Within GGA-PBEsol, orthorhombic ordered Hf0.25Ti0.75O2 (space group Immm, no. 71) (+2.25% (001) biaxial strain) is found to have a harmonic mean of the directional hole effective masses of 2.260 m_0, a strain-induced change in total energy of 19.34 meV per atom and a mean in-plane normal stress in the tension-positive convention of 12.48 GPa.
Within GGA-PBEsol, cubic LaAlO3 (space group Pm-3m) (+2.4% biaxial strain in the (111) plane) (remark: doubtful) is found to have a harmonic mean of the directional hole effective masses of 0.907 m_0.
tetragonal In2GaN3 (space group I4/mmm, no. 139) was studied in GGA-PBE (remark: doubtful: the gap is so narrow that the bands may be inverted), where its harmonic mean of the directional hole effective masses equals 0.969 m_0.
Within GGA-PBEsol, monoclinic Y3AlN4 (space group Cm, no. 8) is found to have a harmonic mean of the directional hole effective masses of 0.600 m_0.
Within DFT-LDA, orthorhombic ordered W0.25Mo0.75Te2 (space group Pmm2, no. 25) (-1.6% (010) biaxial strain) is found to have a harmonic mean of the directional hole effective masses of 0.681 m_0.
monoclinic Ga4B3P7 (space group Cm, no. 8) ([001] axis strained uniaxially by +1.5%) was studied in GLLB-SC, where its harmonic mean of the directional hole effective masses equals 0.287 m_0.
Within GGA-PBE, berlinite AlPO4 (space group P3121, no. 152) (-1% (0001) biaxial strain) (remark: doubtful) is found to have a harmonic mean of the directional hole effective masses of 3.983 m_0.
Within DFT-LDA, tetragonal ordered Zr0.5Ti0.5O2 (space group I41/amd, no. 141) (+1.5% (100) biaxial strain) is found to have a harmonic mean of the directional hole effective masses of 2.886 m_0.
monoclinic ordered In0.25Ga0.375Al0.375N (space group Pm, no. 6) was studied in GGA-PBEsol, where its harmonic mean of the directional hole effective masses equals 0.609 m_0.
InAl3S6 (space group Cm) was studied in r²SCAN (remark: doubtful), where its harmonic mean of the directional hole effective masses equals 1.033 m_0.
trigonal ordered In0.75Ga0.25Se (space group P3m1, no. 156) ([0001] axis strained uniaxially by -0.5%) was studied in DFT-LDA (remark: doubtful: the gap is so narrow that the bands may be inverted), where its harmonic mean of the directional hole effective masses equals 0.076 m_0.
Within GGA-PBE, orthorhombic LaTaN2O (space group Fmmm, no. 69) (remark: doubtful) is found to have a harmonic mean of the directional hole effective masses of 2.849 m_0.
Within GGA-PBEsol, orthorhombic KY2CuS4 (space group Cmcm, no. 63) (-1% (001) biaxial strain) is found to have a harmonic mean of the directional hole effective masses of 0.639 m_0, a strain-induced change in total energy of 1.671 meV per atom and a mean in-plane normal stress in the tension-positive convention of -1.232 GPa.
Within GLLB-SC, ScGa2BP4 (space group Pm) (at 8 GPa) is found to have a harmonic mean of the directional hole effective masses of 0.589 m_0.
trigonal AlBNP (space group P3m1, no. 156) (-1% (0001) biaxial strain) was studied in r²SCAN, where its harmonic mean of the directional hole effective masses equals 0.375 m_0, its strain-induced change in total energy equals 3.463 meV per atom and its mean in-plane normal stress in the tension-positive convention equals -4.810 GPa.
Within r²SCAN, GeSi2N4 (space group P21/m) is found to have a harmonic mean of the directional hole effective masses of 1.127 m_0.
In experiments on SiC (phase not stated), the hole mass is 1 m_e (mean value). Within rev-vdW-DF2, hexagonal SiC (space group P63/mmc, no. 194) is found to have a harmonic mean of the directional hole effective masses of 0.579 m_0.
Within DFT-LDA, tetragonal ZrGeO4 (space group I-4m2, no. 119) (remark: doubtful) is found to have a harmonic mean of the directional hole effective masses of 5.529 m_0.
tetragonal PbZrO2Br2 (space group P4mm, no. 99) was studied in PBE+D3(BJ) (remark: doubtful), where its harmonic mean of the directional hole effective masses equals 1.032 m_0.
Within GFN1-xTB (tight binding), trigonal MoSeS (space group P-3m1, no. 164) (-0.8% (0001) biaxial strain) (remark: doubtful: it relaxed to a cell whose proportions differ from the given one's by over 8%) is found to have a harmonic mean of the directional hole effective masses of 1.385 m_0, a strain-induced change in total energy of 1.305 meV per atom and a mean in-plane normal stress in the tension-positive convention of -1.400 GPa.
Within GLLB-SC, hexagonal BN (space group P-6m2, no. 187) (-1.5% (0001) biaxial strain) (remark: doubtful) is found to have a harmonic mean of the directional hole effective masses of 1.265 m_0.
Within PBEsol+D3(BJ), orthorhombic Ga2AlB3N6 (space group Amm2, no. 38) (remark: doubtful) is found to have a harmonic mean of the directional hole effective masses of 0.850 m_0.
Within rev-vdW-DF2, a two-dimensional structure of CaH4ZnO4 (in-plane strain: +0.5%, biaxial) (remark: doubtful) is found to have a harmonic mean of the directional hole effective masses of 1.262 m_0.
tetragonal GeS2 (space group I-42d, no. 122) (-1.5% (110) biaxial strain) was studied in DFT-LDA, where its harmonic mean of the directional hole effective masses equals 0.510 m_0, its strain-induced change in total energy equals 1.840 meV per atom and its mean in-plane normal stress in the tension-positive convention equals -0.931 GPa.
rhombohedral GaIn6P7 (space group R3m, no. 160) (biaxially strained by -2.4% in the (0001) plane, cell otherwise fixed) was studied in GGA-PBEsol, where its harmonic mean of the directional hole effective masses equals 0.158 m_0, its strain-induced change in total energy equals 15.40 meV per atom and its mean in-plane normal stress in the tension-positive convention equals -4.392 GPa.
hexagonal ordered Ge0.5Si0.5O2 (space group P63, no. 173) (at a pressure of 3 GPa) was studied in WC, where its harmonic mean of the directional hole effective masses equals 2.042 m_0.
orthorhombic AlB5N4P2 (space group Amm2, no. 38) (at a pressure of 4.5 GPa) was studied in PBE+D3 (remark: doubtful), where its harmonic mean of the directional hole effective masses equals 0.501 m_0.
monoclinic ordered Ge0.375Si0.625 (space group Cm, no. 8) was studied in DFT-LDA (remark: doubtful: the gap is so narrow that the bands may be inverted), where its harmonic mean of the directional hole effective masses equals 0.176 m_0.
tetragonal Rb2HgF4 (space group I4/mmm, no. 139) was studied in GGA-PBEsol, where its harmonic mean of the directional hole effective masses equals 0.832 m_0.
vacancy-ordered double perovskite Cs2PtI6 (+1.6% (111) biaxial strain) was studied in r²SCAN (remark: doubtful), where its harmonic mean of the directional hole effective masses equals 1.018 m_0.
orthorhombic SiO2 (space group Ama2, no. 40) (+2% (100) biaxial strain) was studied in GLLB-SC (remark: doubtful), where its harmonic mean of the directional hole effective masses equals 4.157 m_0.
ScSn2BiO6 (space group Imm2) (-4.5% biaxial strain in the (001) plane) was studied in GGA-PBE, where its harmonic mean of the directional hole effective masses equals 1.216 m_0, its strain-induced change in total energy equals 33.53 meV per atom and its mean in-plane normal stress in the tension-positive convention equals -6.774 GPa.